Formula  Space group  Theory  Heat of formation [eV atom⁻¹]
Cu₂HgIn₂SSe₄  Cm  GGA-PBEsol  -0.38
LaNS₂Sc₂  P3̄m1  r²SCAN  -2.08
LaNiN  P42/mmc  r²SCAN  -0.96
Ti2SnN  R-3m  RPA@r²SCAN  -1.05